Calculated properties

Q: What does ensemble Monte Carlo (on r²SCAN's valleys corrected by HSE06) give for anti-La2O3-type magnesium nitride (bands: hse06, direction: fastest, kelvin: 600, field: 100, length: 50)?
A: The transient electron drift velocity averaged over the initial 50 nm at 100 kV/cm and 600 K is 0.98 10⁷ cm/s and the μ_e along the field (Monte Carlo, 600 K) is 120 cm² V⁻¹ s⁻¹.

Task: estimate the vdW-DF3-opt2 result for monoclinic RuTa₂KTe₃ in P2₁/m.
Answer: calculated band gap E_g 0.00 eV

Q: What does isotropic Eliashberg theory in r²SCAN give for LiRu2Si in Fm-3m (spin-orbit: if heavy)?
A: The isotropic Eliashberg T_c is 5.9 K.

Task: estimate the an optimally tuned hybrid (PBE-based, with a spin-orbit correction) result for trigonal Ca₂SrO₃ in P-3m1.
Answer: calculated energy difference ΔE_g between the smallest direct and fundamental band gaps using the optimally tuned (OT) hybrid 0.31 eV

Task: estimate the DFT (r2SCAN) result for hexagonal Zn₆La₂Si₃ in P-62m.
Answer: crystallographic density D_x 6.14 g/cm³, decomposition energy ΔE_d (compound minus competing phases) -12 meV/atom, cohesive energy (E_coh) 3.27 eV per atom and DOS at E_F 0.10 per eV per atom

Q: What does MPB, on r²SCAN with the gap of HSE06 give for orthorhombic YSbSe₃ in Pnma?
A: The smallest distance between the centers of two waveguides for 1310 nm light is 866 nm.

Q: What does DFT (r2SCAN) give for tetragonal PtIr₂Ni₂ in I4/mmm?
A: The decomposition energy ΔE_d (compound minus competing phases) is 36 meV/atom and the DOS at E_F is 1.12 per eV per atom.

Experimentally, Sb2O5 (C2/c) has a formation enthalpy of -971.9 kJ/mol (298 K).
Task: estimate the DFT (r2SCAN) result for monoclinic antimony pentoxide in C2/c.
Answer: enthalpy of formation -1.40 eV per atom

Task: estimate the DFT (r2SCAN) result for the (10-1) face of monoclinic Ti₂Rb₂Cs₄O₇ in P2₁/c.
Answer: surface energy per unit area 0.31 J m⁻²

Q: What does DFT (r2SCAN) give for trigonal B₂P₂O₇F₂ in P3?
A: The G-modulus is 26 GPa and the modulus of elasticity is 62 GPa.

Q: What does DFT (r2SCAN) give for trigonal Zr₃HfMg₂N₆ in P3m1?
A: The width of the photon-energy range with indefinite permittivity is 0.17 eV, the C* is 15, the CIE L* is 48, the redness (a*) is -2, the CIELAB b* is -15 and the minimum ħω_p over polarizations is 2.20 eV.

Q: What does r²SCAN+rVV10 give for orthorhombic HfBeTe in Cmcm?
A: The enthalpy of formation is -0.66 eV per atom.